Calculated properties

non-crystalline TiO$_{2}$ with 4.1 surface OH groups per square nanometer, H2 adsorbed on a full inhibitor layer of (dimethylamino)trimethylsilane (bound by SiMe3(NMe2) + H* → SiC3H9* + C2H7N; 3.4 per nm²), 1.46 nm² cell | r2SCAN+rVV10 (remark: one patch of a glass that a learned potential made) | shortest distance from the molecule's H to the surface's Ti: 3.30 Å | Q$_{Bader}$(adsorbate): 0.00 e